Q: What does PET-MAD-S 1.6 (machine-learned potential) give for B2CTa6Zr3 [C2/m]?
A: The ΔHf is -0.27 eV/atom.